Computed values

| Formula | Space group | System | Functional | Remark | Result |
|---|---|---|---|---|---|
| gas-phase dissociation W(vinyl)Cl5⁻ → WCl5⁻ + C2H3 | - | - | ωB97M-V//ωB97X-D3(BJ) | not checked against measurements; far from the other functionals | dissociation energy at 0 K 1.74 eV |
| reaction Rh(acac)(cod)* → Rh(cod)* + acac* on Rh(111) precovered with 1.3 acac per nm² | - | 1.57 nm² cell, acac: acetylacetonate, cod: 1,5-cyclooctadiene | rev-vdW-DF2 | - | Rh-O distance in the transition state (breaking bond) 2.65 Å; magnitude of the transition state's imaginary frequency (rigid slab) 44 cm-1; net Bader charge on the adsorbate in the transition state -0.43 e; zero-point correction to the forward barrier -0.04 eV |
| RuSi (ruthenium silicide) | Pm-3m, No. 221 | one C atom captured by the Si monovacancy, C next to 1 Si and 4 Ru | RPBE on rescaled r2SCAN geometries | not checked against measurements | binding energy of interstitial C to the vacancy (positive if they attract, without zero-point energy) 0.87 eV; binding energy of interstitial C to the vacancy (positive if they attract, with zero-point energy from r2SCAN) 0.88 eV |
| (Al,Sc):Hf0.5Zr0.5O2, tetragonal P42/nmc, 6.25% Al plus 6.25% Sc cation-site substitution with compensating vacancies on 3.12% of O sites | - | stress-free, one quasi-random Hf14Zr14Al2Sc2O62 cell | DFT-LDA | not checked against measurements; the tetragonal cell is distorted, and is tetragonal only on average; the cell is held, and may deform if free | mean optical permittivity 5.16 |
| an interstitial O2 molecule in amorphous In-Ga-Zn oxide (In:Ga:Zn = 1:3:2) | - | charge 0, as a triplet O2 molecule, with O bonded to no metal, and O bonded to no metal | r²SCAN | a learned potential made the glass | O-O bond length 1.220 Å; highest harmonic wavenumber of the defect's atoms, with the host held 1460 cm-1; mean Bader charge of that O -0.10 e |
| gaseous GeH3(OiPr) | - | name: isopropoxygermane | binary-encounter-Bethe (BEB) theory on Hartree-Fock orbitals with an ωB97M-V threshold | not checked against measurements | total electron-impact ionization cross section at 70 eV 13.6 Å²; total electron-impact ionization cross section at 100 eV 13.3 Å²; total electron-impact ionization cross section at 200 eV 10.5 Å²; total electron-impact ionization cross section at 500 eV 6.18 Å²; total electron-impact ionization cross section at 1000 eV 3.74 Å² |
| gas-phase ion-pair formation e⁻ + W(tBu)F5 → WF5⁻ + tBu⁺ + e⁻ | - | - | B2GP-PLYP-D3(BJ)//ωB97X-D3(BJ) | not checked against measurements | thermochemical threshold energy at 0 K 6.32 eV |
| gaseous InCp | - | name: (cyclopentadienyl)indium | binary-encounter-Bethe (BEB) theory on Hartree-Fock orbitals with an ωB97M-V threshold | not checked against measurements | total electron-impact ionization cross section at 70 eV 15.4 Å²; total electron-impact ionization cross section at 100 eV 14.9 Å²; total electron-impact ionization cross section at 200 eV 11.8 Å²; total electron-impact ionization cross section at 500 eV 7.01 Å²; total electron-impact ionization cross section at 1000 eV 4.29 Å² |
| the gas-phase dissociation ZnH(SiH3) → Zn(SiH3) + H | - | - | B2GP-PLYP-D3(BJ)//ωB97X-D3(BJ) | not checked against measurements | bond dissociation energy at 0 K 3.12 eV |
| gas-phase reaction TiCl4(thf) → TiCl4 + THF | - | thf: tetrahydrofuran | a collision-limit estimate on CCSD(T)//PBE0-D3(BJ) | not checked against measurements | log10 of an upper bound on the high-pressure rate constant in s⁻¹ (200 °C) 11.5; log10 of an upper bound on the high-pressure rate constant in s⁻¹ (300 °C) 12.7 |
| amorphous InGaZnO4 (cooled at 270 K/ps) | - | O atom (bonded to 2 In and 2 Zn; 3.41 Å from the defect) at interstitial H (charge +1; as a hydroxyl; nearest metals Zn at 2.5 Å, In at 2.8 Å, In at 2.8 Å, Ga at 3.0 Å and In at 3.1 Å) | HSE06 on r2SCAN geometries | such values missed their lab check; a learned potential made the glass | quadrupole coupling C_Q of ¹⁷O 2.94 MHz |
| Sn-doped BaTiO3 perovskite (3 Sn replacing Ti per 8 f.u.) | - | one quasi-random cell, stress-free, space group Cm | r2SCAN+rVV10 | not checked against measurements | effective coordination number of Sn 6; largest displacement of Sn from its ideal site 0.04 Å; mean bond length of Ti 1.946 Å; shortest bond of Ti 1.851 Å; effective coordination number of Ti 5.1; largest displacement of Ti from its ideal site 0.19 Å |
| non-crystalline Al3O3N | - | one Ar atom, at one cell's lowest site, centred 2.08 Å from the nearest atom of the undisturbed glass, closest contact Ar to Al 2.39 Å | r2SCAN on r2SCAN+rVV10 geometries | not checked against measurements; a learned potential made the glass | solution energy (from the free gas, negative if bound) 2.54 eV |
| reaction Ru(dmbd)(CO)3* → Ru(CO)3* + dmbd* on Ru(10-15) | - | dmbd: 2,3-dimethylbutadiene | rev-vdW-DF2 | this method missed its lab check; the path may rise further; it probably has a faster way to split; only an estimate, as no saddle converged | activation barrier from the adsorbed reactant 0.89 eV; energy of the transition state relative to the gas-phase reactant -3.22 eV |
| bare, unpassivated (110) RuAl | - | surface Ru atom (bonded to 6 Al and 4 Ru, and to Zr of the adsorbate; 0.2 Å below the adsorbate-free surface's top heavy atom) beside intact adsorbed ZrCl4, coverage 1.00 per nm² | PBEsol ΔSCF on r2SCAN+rVV10 geometries | its lab check passed, but had no case like this; its calibration, in a metal, may not carry over | core-level Ru 3d5/2 binding energy (from the Fermi level, calibrated to one measured line) 278.93 eV |
| gas-phase dissociative ionization e⁻ + Ni(CO)3(CNMe) → Ni(CO)2(CNMe)⁺ + CO + 2 e⁻ | - | CNMe: methyl isocyanide | PBE0-D3(BJ)//ωB97X-D3(BJ) | not checked against measurements; the double hybrid and the other functionals disagree | thermochemical threshold energy at 0 K 7.89 eV |